Computed values

## (2×1)-reconstructed Si(100) carrying one Cl on every dimer atom, etch step (*Si)2SiCl2 + HCl(g) → (*Si)SiCl3 + *SiH (HCl breaking the Si-Si back bond; once the site has reacted with 1 Cl2), A = 1.18 nm² per surface cell
r2SCAN+rVV10 results
remark: includes the strain of a crowded layer
length of the newly formed Si-Cl bond in the product: 2.04 Å
length of the newly formed Si-H bond in the product: 1.48 Å

## α-cristobalite SiO2(101) with 4.9 single silanols per nm², etch step (*O)3Si(CF3) + HCl(g) → (*O)3SiCl + CHF3(g) (HCl replacing CF3), 1.63 nm² cell
r2SCAN+rVV10 results
length of the newly formed Si–Cl bond in the product: 2.04 Å